crystal	symmetry	system	functional	result
delta-InNi	-	(210) facet, NM calculation	DFT (r2SCAN)	vacuum work function 4.21 eV
Bi<sub>3</sub>Sr<sub>7</sub>O<sub>2</sub>	I4/mmm, #139	-	Ziman's formula (on r2SCAN's electron-phonon coupling, with PBEsol's spin-orbit correction)	phonon-limited TCR at 300 K 0.348 % per K